DFT results

compound  space group  theory  remark  result
orthorhombic La2GdAl3F18  Immm  SevenNet-0 (machine-learned potential)  -  maximum zone-centre phonon frequency ω_max of the modelled cell 650.5 cm⁻¹; ΔH_mix relative to LaAlF6 (Fm-3m) and GdAlF6 (Fm-3m) 1.925 meV atom⁻¹
CaCd3Zn2N2As2  Pm  PET-MAD-S 1.6 (machine-learned potential)  -  maximum zone-centre phonon frequency ω_max of the modelled cell 622.5 cm⁻¹
Sn6B3O9BrCl2  R3  SevenNet-0 (machine-learned potential)  -  maximum zone-centre phonon frequency ω_max of the modelled cell 1162 cm⁻¹; ΔH_mix relative to Sn2BO3Br (P321) and Sn2BO3Cl (P321) 1.662 meV atom⁻¹
monoclinic CdSn5Te2S4  C2/m  SevenNet-l3i5 (machine-learned potential)  -  maximum zone-centre phonon frequency ω_max of the modelled cell 182.8 cm⁻¹
orthorhombic W5Al6  Cmmm  PET-OMAD-S (machine-learned potential)  -  maximum zone-centre phonon frequency ω_max of the modelled cell 424.7 cm⁻¹
monoclinic In2B4SbAs5  Cm  PET-OMAD-S (machine-learned potential)  -  maximum zone-centre phonon frequency ω_max of the modelled cell 676.0 cm⁻¹
orthorhombic Cs2AgAuBr3Cl3  Fmm2  MACE-MPA-0 (machine-learned potential)  -  maximum zone-centre phonon frequency ω_max of the modelled cell 312.4 cm⁻¹; ΔH_mix relative to Cs2AgAuCl6 (I4/mmm) and Cs2AgAuBr6 (I4/mmm) 4.63 meV atom⁻¹
Ti2GeO6  C222  MACE-MPA-0 (machine-learned potential)  -  maximum zone-centre phonon frequency ω_max of the modelled cell 925.1 cm⁻¹
orthorhombic Gd3YCu2O8  Amm2  MACE-MPA-0 (machine-learned potential)  -  maximum zone-centre phonon frequency ω_max of the modelled cell 562.5 cm⁻¹
orthorhombic Tl2LiAgI2Cl2  Pmm2  GGA-PBEsol  -  maximum zone-centre phonon frequency ω_max of the modelled cell 288.5 cm⁻¹
orthorhombic Rh6NiPt  Cmmm  HSE  doubtful  maximum zone-centre phonon frequency ω_max of the modelled cell 236.9 cm⁻¹
hexagonal Sr6CuAg5Zn6  P-62m  PET-OMat-S (machine-learned potential)  -  maximum zone-centre phonon frequency ω_max of the modelled cell 151.5 cm⁻¹; ΔH_mix relative to SrAgZn (P-62m) and SrCuZn (P-62m) -4.610 meV atom⁻¹
CuAuSn8  C222  PET-OMAD-S (machine-learned potential)  -  maximum zone-centre phonon frequency ω_max of the modelled cell 154.2 cm⁻¹; ΔH_mix relative to AuSn4 (Ccce) and CuSn4 (Ccce) -0.193 meV atom⁻¹
B1 plutonium monoantimonide  -  PET-OMat-S (machine-learned potential)  -  maximum zone-centre phonon frequency ω_max of the modelled cell 139.2 cm⁻¹
B8As3P5  Cm  GFN1-xTB (tight binding)  -  maximum zone-centre phonon frequency ω_max of the modelled cell 759.8 cm⁻¹; ΔH_mix relative to BP (P63mc) and BAs (P63mc) 11.95 meV atom⁻¹
monoclinic Rb2CaZn2S4  C2/m  r2SCAN+D4  -  maximum zone-centre phonon frequency ω_max of the modelled cell 330.7 cm⁻¹